Computed values

transition-state theory on RPBE//r²SCAN+rVV10 predicts that the etch step (*Ge)2GeCl2 + HCl(g) → (*Ge)GeCl3 + *GeH (HCl breaking the Ge-Ge back bond; once the site has reacted with 1 HCl) on germanium (100)-(2×1) with a single chlorine on each dimer atom (1.28 nm² supercell) (remark: r2SCAN+rVV10 missed its lab check on barriers; includes the strain of a crowded layer) has a log10 r (r in s⁻¹ per free site) from the gas phase at 1 Torr, 25 °C of -27.2, a log10 r (r in s⁻¹ per free site) from the gas phase at 1 Torr, 250 °C of -14.3 and a log10 r (r in s⁻¹ per free site) from the gas phase at 1 Torr, 600 °C of -7.4.

transition-state theory on RPBE//r²SCAN+rVV10 predicts that the reaction Hf-N-H* + SiH2I2 → Hf-N-SiH2I* + HI (next cycle's ligand exchange; following N-H* + HfCl4 → N-HfCl3* + HCl and then N-HfCl3* + NH3 → N-HfCl2(NH2)* + HCl and then N-HfCl2(NH2)* + NH3 → N-HfCl(NH2)2* + HCl and then N-HfCl(NH2)2* + NH3 → N-Hf(NH2)3* + HCl; the grafted Hf is bonded to one N and two NH2 of the surface) on β-Si3N4(0001) with 6.0 surface NH2 and 6.0 surface NH species per square nanometre (1.50 nm² supercell) (remark: r2SCAN+rVV10 missed its lab check on barriers; a higher saddle may lie on the way) has a log10 r (r in s⁻¹ per free site), from the gas phase at 1 Torr and 400 °C of -3.7, a log10 of the surface reaction rate constant in s⁻¹, starting from the adsorbed state, at 100 °C of -2.6, a log10 of the surface reaction rate constant in s⁻¹, starting from the adsorbed state, at 200 °C of 0.6, a log10 of the surface reaction rate constant in s⁻¹, starting from the adsorbed state, at 300 °C of 2.8 and a log10 of the surface reaction rate constant in s⁻¹, starting from the adsorbed state, at 400 °C of 4.2.

transition-state theory on r²SCAN+rVV10 gives the reaction Si-H* + BCl3 → Si-BCl2* + HCl (ligand exchange on a hydrogen-ended surface) on H/Si(111) at a coverage of one H on each first-layer Si (cell area 1.15 nm²) (remark: not checked against measurements) a log10 of the barrier-crossing rate in s⁻¹ per vacant site from the gas phase at 100 °C and 1 Torr of -16.2, a log10 of the barrier-crossing rate in s⁻¹ per vacant site from the gas phase at 200 °C and 1 Torr of -12.4, a log10 of the barrier-crossing rate in s⁻¹ per vacant site from the gas phase at 300 °C and 1 Torr of -9.9, a log10 of the barrier-crossing rate in s⁻¹ per vacant site from the gas phase at 400 °C and 1 Torr of -8.0, a base-10 logarithm of the forward reaction rate constant (s⁻¹) from the adsorbed complex at 100 °C of -8.2 and a base-10 logarithm of the forward reaction rate constant (s⁻¹) from the adsorbed complex at 200 °C of -3.9.

transition-state theory on HSE06-D3(BJ)//r²SCAN+rVV10 with a ωB97M-V cluster correction predicts that the etch step (*O)3SiH + HF(g) → (*O)2SiHF + *OH (HF breaking the Si-O back bond) on α-cristobalite SiO2(101) surface with 4.9 single silanols/nm² (cell area 1.63 nm²) (remark: r2SCAN+rVV10 missed its lab check on barriers) has a log₁₀ of the barrier-crossing rate (s⁻¹ per free site) from the gas phase at 250 °C and 1 Torr of -6.0, a log₁₀ of the barrier-crossing rate (s⁻¹ per free site) from the gas phase at 600 °C and 1 Torr of -2.6, a log10 k (k in s⁻¹, reaction from the adsorbed state, 25 °C) of -12.7, a log10 k (k in s⁻¹, reaction from the adsorbed state, 250 °C) of -2.0 and a log10 k (k in s⁻¹, reaction from the adsorbed state, 600 °C) of 3.7.

transition-state theory on HSE06-D3(BJ)//r²SCAN+rVV10 with a ωB97M-V cluster correction gives the reaction Si2H6(g) → SiH3* + SiH3* (dissociative adsorption; SiH3 goes to the Ge atom and SiH3 to the Si atom) at two bonded surface atoms (bare Si and bare Ge) on otherwise H-covered Si(110) (1.25 nm² cell) (remark: r2SCAN+rVV10 missed its lab check on barriers) a log10 r (r in s⁻¹ per free site), from the gas phase at 1 Torr and 400 °C of -0.3, a log10 r (r in s⁻¹ per free site), from the gas phase at 1 Torr and 600 °C of 0.1, a log10 r (r in s⁻¹ per free site), from the gas phase at 1 Torr and 800 °C of 0.4, a log10 r (r in s⁻¹ per free site), from the gas phase at 1 Torr and 1000 °C of 0.7, a log10 of the surface reaction rate constant in s⁻¹, starting from the adsorbed state, at 400 °C of 6.9 and a log10 of the surface reaction rate constant in s⁻¹, starting from the adsorbed state, at 600 °C of 8.0.

transition-state theory on HSE06-D3(BJ)//r²SCAN+rVV10 gives the reaction SiH3CH3(g) → SiH2CH3* + H* (dissociative adsorption) at the two atoms of one dimer (bare Si and bare Si) on clean Si(001)-2×1, with one C atom just under the site (2.36 nm² cell) (remark: r2SCAN+rVV10 missed its lab check on barriers) a log10 r (r in s⁻¹ per free site), from the gas phase at 1 Torr and 400 °C of 4.5, a log10 r (r in s⁻¹ per free site), from the gas phase at 1 Torr and 600 °C of 3.9, a log10 r (r in s⁻¹ per free site), from the gas phase at 1 Torr and 800 °C of 3.6, a log10 r (r in s⁻¹ per free site), from the gas phase at 1 Torr and 1000 °C of 3.4, a log10 of the surface reaction rate constant in s⁻¹, starting from the adsorbed state, at 400 °C of 9.5 and a log10 of the surface reaction rate constant in s⁻¹, starting from the adsorbed state, at 600 °C of 10.0.

transition-state theory on RPBE//r²SCAN+rVV10 gives the etch step *NH + HF(g) → F (on 1 Al) + *NH-H (HF splitting its H-F bond) on F/H-terminated AlN(10-10) (one F per surface Al, one H per surface N) (cell area 0.93 nm²) (remark: not checked against measurements) a log₁₀ of the barrier-crossing rate (s⁻¹ per free site) from the gas phase at 25 °C and 1 Torr of -27.2, a log₁₀ of the barrier-crossing rate (s⁻¹ per free site) from the gas phase at 250 °C and 1 Torr of -14.6, a log₁₀ of the barrier-crossing rate (s⁻¹ per free site) from the gas phase at 600 °C and 1 Torr of -7.8 and a log10 k (k in s⁻¹, reaction from the adsorbed state, 25 °C) of -19.3.

transition-state theory on r²SCAN+rVV10 predicts that the ligand transfer F* + SiCl2(CH3)2 → Cl* + SiFCl(CH3)2, which hands Cl to a top Zn atom (originally bonded to 4 F and 1 O) on fluorinated wurtzite ZnO(10-10) with 11.9 F/nm² (1.34 nm² supercell) (remark: this method missed its lab check on barriers; a higher saddle may lie on the way; the surface is metastable, as it has a lower form) has a log10 r (r in s⁻¹ per free site) from the gas phase at 1 Torr, 150 °C of 0.3, a log10 r (r in s⁻¹ per free site) from the gas phase at 1 Torr, 250 °C of 0.3, a log10 r (r in s⁻¹ per free site) from the gas phase at 1 Torr, 350 °C of 0.4, a log10 of the surface reaction rate constant in s⁻¹ at 150 °C, from the adsorbed state of 4.7, a log10 of the surface reaction rate constant in s⁻¹ at 250 °C, from the adsorbed state of 6.1 and a log10 of the surface reaction rate constant in s⁻¹ at 350 °C, from the adsorbed state of 7.0.